| formula | case | theory | remark | passivation reaction energy (negative if exothermic) exchanging atoms with orthorhombic S8 (Fermi level at mid-gap of In0.5Ga0.5As) [eV] | passivation reaction energy (negative if exothermic) from H2S, releasing H2 (Fermi level at mid-gap of In0.5Ga0.5As) [eV] |
|---|---|---|---|---|---|
| S-containing O vacancy near the interface of Al₂O₃ on an As-terminated In₀.₅Ga₀.₅As(001) surface | in amorphous Al₂O₃, 1.0 Å from interface 1, where the upper (001) face of In₀.₅Ga₀.₅As, terminated by As, meets Al₂O₃ | DFT-HSE06 | one site in one model; includes a wider rearrangement of the stack; not checked against measurements | -1.23 | -0.80 |